crystal & symmetry & case & method & remark & formation energy per atom [eV/atom] & experiment \\
\hline
Pb3O4 & P42/mbc & - & r2SCAN+rVV10 & - & -1.20 & formation enthalpy = -718 kJ/mol, or -1.06 eV/atom (298 K) \\
BaPt & P6$_3$/mmc & - & HSE06 & doubtful: it includes the strain energy of another functional's geometry & -0.88 & - \\
K$_2$TeSe$_3$ & P2$_1$/c & - & rVV10 & doubtful: it includes the strain energy of another functional's geometry & -0.69 & - \\
Pd3ZnIn2 & P4/mmm & - & PET-MAD-S 1.6 (machine-learned potential) & - & -0.56 & - \\
RbSbS2 & P-1 & - & TM & doubtful: it includes the strain energy of another functional's geometry & -0.83 & - \\
Au$_3$Sn$_3$Bi & R$\bar{3}$ & - & LDA & doubtful: it includes the strain energy of another functional's geometry & -0.07 & - \\
SnGe2C3Si2 & P1 & - & PBEsol & - & 0.39 & - \\
Bi$_3$TeSe$_3$ & P2$_1$/m & - & r2SCAN+SOC & doubtful: it includes the strain energy of another functional's geometry & -0.21 & - \\
LaCe$_2$Sn$_3$Bi$_6$ & C2/m & - & PBEsol+SOC & doubtful: it includes the strain energy of another functional's geometry & -0.54 & - \\
V5Pt4Pd & P4/mmm & - & r2SCAN & - & -0.54 & - \\
HfSnGe$_2$O$_8$ & Cmmm & - & SevenNet-0 (machine-learned potential) & - & -2.09 & - \\
Sn$_3$GeSSe$_7$ & Cm & 2D form, 1L & rVV10 & - & -0.16 & - \\
Pt$_2$S$_3$Se & Cm & - & optB88-vdW & doubtful: it includes the strain energy of another functional's geometry & -0.46 & - \\
PtAgGa$_2$ & Pmc2$_1$ & - & PBEsol & - & -0.36 & - \\
Nb$_8$Rh & I4/mmm & - & LDA & doubtful: it includes the strain energy of another functional's geometry & -0.13 & - \\
Pt$_5$Cu$_4$ & I4/mmm & - & r2SCAN+D3(BJ)-ATM & - & -0.11 & - \\
Hf4Cu4Ge2Si2Bi3Sb & Fmm2 & - & LDA+SOC & doubtful: it includes the strain energy of another functional's geometry & -0.17 & - \\
MgZr2ScRu2 & I4mm & - & rMS-RPBEl & doubtful: it includes the strain energy of another functional's geometry & -0.42 & - \\
La$_4$RuCu$_3$ & Pmm2 & - & r2SCAN & - & -0.19 & - \\
BaCaSn & Pnma & - & MS1 & doubtful: it includes the strain energy of another functional's geometry & -0.71 & - \\
CdZnSn$_2$Sb$_4$ & Ama2 & - & SOGGA & doubtful: it includes the strain energy of another functional's geometry & 0.06 & - \\
PdTl$_2$F$_6$ & Fm$\bar{3}$m & - & SevenNet-0 (machine-learned potential) & - & -1.60 & - \\
SrCaTi$_2$O$_6$ & I$\bar{4}$2m & - & RPA@r2SCAN & - & -3.37 & - \\
TiRu$_5$Si$_4$ & P4/mmm & - & HSE06 & doubtful: it includes the strain energy of another functional's geometry & -0.88 & - \\